First-principles data

MgLaCuGa (space group F-43m), V_Ga^0 center, 32-atom cell
functional: r2SCAN+SOC
density of states N(E) averaged over approximately E_F ± 0.4 eV: 0.443 states/eV per atom

TaWMo2 (space group P4/mmm)
functional: GGA-PBEsol
density of states N(E) averaged over approximately E_F ± 0.2 eV: 0.468 states/eV per atom
mean carrier speed at the Fermi energy: 7.164 10⁵ m/s
polycrystalline shear modulus in the Voigt-Reuss-Hill approximation: 124.5 GPa
isotropic Young's modulus in the Voigt–Reuss–Hill (VRH) scheme: 324.6 GPa
second-order elastic constant C11: 482.8 GPa
second-order elastic constant C12: 172.1 GPa

HfMnPd14 (space group P4/mmm), V_Pd^0 center (site 2 of 5), 32-atom cell
functional: GGA-PBEsol
mean outward relaxation of the nearest neighbours around the defect: -0.024 Å
maximum host-atom displacement Δr_max: 0.034 Å

ordered Hf1.5Zr0.5N (space group P-3m1), Zr_i^0 center, 36-atom cell
functional: r²SCAN
maximum host-atom displacement Δr_max: 0.276 Å